Computed values

| crystal | system | functional | remark | ¹⁷O C_Q [MHz] |
|---|---|---|---|---|
| low-density a-InGaZnO4 model with ρ = 5.24 g·cm⁻³ | O atom (bonded to 2 Ga and 2 Zn; 3.93 Å from the defect) at an O vacancy (charge +2; the missing O was bonded to 2 In and 2 Zn; nearest metals In at 2.4 Å, Zn at 2.4 Å, Zn at 2.5 Å, In at 2.7 Å and Ga at 3.4 Å) | LAK on r²SCAN geometries | such values missed their lab check; a learned potential made the glass | -4.39 |